Calculated properties

| Crystal | Symmetry | Theory | Result |
|---|---|---|---|
| Hf3Co2RhGa3 | P-62m | r2SCAN meta-GGA | D(E_F) with spin-orbit interaction 0.64 per eV per atom |
| monoclinic Ce3 N6 Pu2 Ta1 | C2/m | r2SCAN meta-GGA | D(E_F) with spin-orbit interaction 0.72 per eV per atom |
| CaBi2IrO8 | Cmmm | r2SCAN meta-GGA | D(E_F) with spin-orbit interaction 0.11 per eV per atom |
| monoclinic Ir1 Rh2 Zn1 | Cm | r2SCAN meta-GGA | D(E_F) with spin-orbit interaction 0.94 per eV per atom; atomization energy per atom with SOC 4.76 eV/atom |
| orthorhombic Ru1 Ta2 Zr1 | Immm | r2SCAN meta-GGA | D(E_F) with spin-orbit interaction 0.49 per eV per atom; atomization energy per atom with SOC 6.98 eV/atom |
| triclinic Ga1 Ir1 La3 | P-1 | r2SCAN meta-GGA | D(E_F) with spin-orbit interaction 0.73 per eV per atom |
| monoclinic Au6 Hf2 Pt1 | C2/m | r2SCAN meta-GGA | D(E_F) with spin-orbit interaction 0.36 per eV per atom |
| tetragonal As2 Ir1 La1 Ni1 | P4/nmm | r2SCAN meta-GGA | D(E_F) with spin-orbit interaction 0.27 per eV per atom |
| orthorhombic Hf1 Sc1 Sn4 | Amm2 | r2SCAN meta-GGA | D(E_F) with spin-orbit interaction 0.32 per eV per atom |
| monoclinic Cr1 S4 Te1 | P2/m | r²SCAN+rVV10 | D(E_F) with spin-orbit interaction 0.08 per eV per atom |
| tetragonal Ru1 Ta2 Zr2 | I4/mmm | r2SCAN meta-GGA | D(E_F) with spin-orbit interaction 0.98 per eV per atom; atomization energy per atom with SOC 6.69 eV/atom |
| YScTe2 | Imm2 | r²SCAN+rVV10 | D(E_F) with spin-orbit interaction 0.34 per eV per atom |